Calculated properties

[r²SCAN] Ta6Ir5Pt2Sn4Sb3 [C2, no. 5]: density ρ = 13.08 g cm⁻³, formation energy ΔEcp relative to the most competing phases = 20 meV per atom, atomization energy per atom = 6.32 eV atom⁻¹
[r²SCAN] Ge3Si [P-4m2]: density ρ = 4.63 g cm⁻³, formation energy ΔEcp relative to the most competing phases = 8 meV per atom, atomization energy per atom = 4.07 eV atom⁻¹
[r²SCAN] NiRh2 [P63/mmc, no. 194]: density ρ = 11.26 g cm⁻³, formation energy ΔEcp relative to the most competing phases = 66 meV per atom, atomization energy per atom = 5.11 eV atom⁻¹, Fermi-level density of states = 1.31 per eV per atom
[r²SCAN] Sc2NiRu [Fm-3m, no. 225]: density ρ = 6.51 g cm⁻³, formation energy ΔEcp relative to the most competing phases = 6 meV per atom, atomization energy per atom = 5.33 eV atom⁻¹, Fermi-level density of states = 0.33 per eV per atom
[r²SCAN] MgTi4C3N2 [R-3m, no. 166]: density ρ = 4.64 g cm⁻³, formation energy ΔEcp relative to the most competing phases = 29 meV per atom, atomization energy per atom = 6.49 eV atom⁻¹, Fermi-level density of states = 0.11 per eV per atom
[r2SCAN+rVV10] ZrMoN [P4/nmm, no. 129]: density ρ = 8.33 g cm⁻³, formation energy ΔEcp relative to the most competing phases = 30 meV per atom, atomization energy per atom = 6.92 eV atom⁻¹, Fermi-level density of states = 0.39 per eV per atom
[r²SCAN] Ba2Cu5Si2 [Cmcm]: density ρ = 5.52 g cm⁻³, formation energy ΔEcp relative to the most competing phases = 34 meV per atom, atomization energy per atom = 3.88 eV atom⁻¹, Fermi-level density of states = 0.32 per eV per atom
[r²SCAN] zinc-blende AlAs [F-43m]: density ρ = 3.70 g cm⁻³, formation energy ΔEcp relative to the most competing phases = -631 meV per atom [measured: density = 3.76 g/cm³ (cubic, 300 K)]